DFT results

When CrCa2O4 (I4/mmm, no. 139) (alternating spin-up and spin-down (001) planes) is calculated with r²SCAN, the density of states within about 0.4 eV of the Fermi level is 0.302 states/eV per atom and the largest spin moment on one atom is 1.920 μB. When Co2AgCu (R-3m) (spins 90° spiral) is calculated with PBEsol, the density of states within about 0.4 eV of the Fermi level is 1.500 states/eV per atom and the largest spin moment on one atom is 1.350 μB.